compound	case	functional	remark	result
Si(110), with one H on each top Si atom	etch step (*Si)(*SiH)2SiCl + H2O(g) → (*Si)(*SiH)SiCl(OH) + *SiH2 (H2O breaking the Si-Si chain bond), 1.25 nm² cell	transition-state theory on r²SCAN+rVV10	this method missed its lab check on barriers	log10 of the elementary-step rate per free surface site in s⁻¹ from the gas at p = 1 Torr and T = 25 °C -33.4; log10 of the elementary-step rate per free surface site in s⁻¹ from the gas at p = 1 Torr and T = 250 °C -18.0; log10 of the elementary-step rate per free surface site in s⁻¹ from the gas at p = 1 Torr and T = 600 °C -9.7; base-10 logarithm of the first-order rate constant in s⁻¹ for reaction of the adsorbed reactant at 25 °C -27.8; base-10 logarithm of the first-order rate constant in s⁻¹ for reaction of the adsorbed reactant at 250 °C -11.6
α-cristobalite SiO₂(101) with a surface fluorine density of 4.9 nm⁻²	etch step (*O)SiF3 + COF2(g) → *OCOF + SiF4(g) (COF2 breaking the last Si-O back bond; once the site has reacted with 2 HF), lateral cell size: 1.63 nm²	transition-state theory on HSE06-D3(BJ)//r²SCAN+rVV10 with a ωB97M-V cluster correction	r2SCAN+rVV10 missed its lab check on barriers	log10 of the elementary-step rate per free surface site in s⁻¹ from the gas at p = 1 Torr and T = 25 °C -32.0; log10 of the elementary-step rate per free surface site in s⁻¹ from the gas at p = 1 Torr and T = 250 °C -18.5; log10 of the elementary-step rate per free surface site in s⁻¹ from the gas at p = 1 Torr and T = 600 °C -11.1; base-10 logarithm of the first-order rate constant in s⁻¹ for reaction of the adsorbed reactant at 25 °C -26.6; base-10 logarithm of the first-order rate constant in s⁻¹ for reaction of the adsorbed reactant at 250 °C -11.0; base-10 logarithm of the first-order rate constant in s⁻¹ for reaction of the adsorbed reactant at 600 °C -2.6